Computed values

(101)-oriented alpha-cristobalite SiO2 with a silanol number of 4.9 OH/nm2 (all single silanols), reaction La-O-H* + SiH(NMe2)3 → La-O-SiH(NMe2)2* + HNMe2 (next cycle's ligand exchange; following O-H* + LaCp3 → O-La(C5H5)2* + CpH and then O-La(C5H5)2* + H2O → O-La(C5H5)(OH)* + CpH and then O-La(C5H5)(OH)* + H2O → O-La(OH)2* + CpH; the grafted La is bonded to two O and two OH of the surface), cell area 1.63 nm²; r2SCAN+rVV10 (remark: the reference surface relaxed to a lower form; the starting fragment isn't quite the equation's); length of the new Si-O bond in the product 1.68 Å